Simulation summary

OH-terminated amorphous TiO$_2$ (4.1 OH nm⁻²), reaction O-H* + Ru(acac)3 → O-Ru(acac)2* + Hacac (Ru(acac)3 = tris(acetylacetonato)ruthenium), slab cell with a surface area of 1.46 nm² | r2SCAN+rVV10 (remark: one patch of a glass that a learned potential made) | interatomic distance across the newly formed Ru–O bond in the relaxed product: 1.94 Å
amorphous SiO$_2$ surface with 4.1 F atoms per nm², reaction RuO4 → RuO4 (which only trades O with the surface, and is left with no bond to it), slab cell with a surface area of 1.45 nm² | r2SCAN+rVV10 (remark: a product has no bond to the surface, and might desorb; one patch of a glass that a learned potential made; other bonds change too; the slab has a lower form) | interatomic distance across the newly formed Ru–O bond in the relaxed product: 1.68 Å | interatomic distance across the newly formed O–Si bond in the relaxed product: 1.62 Å